{"formula": "m-ZrO2", "case": "substitutional Pt impurity at the Zr site, charge +2, spin 1, about C1 symmetry, nucleus: Zr with 7 O at 2.05 to 2.28 Å, 3.72 Å from the atom with the most spin", "xc": "PBEsol on HSE06 geometries", "remark": "not checked against measurements; a lower, rearranged state exists", "quadrupole coupling eQVzz/h of ⁹¹Zr [MHz]": -19.1}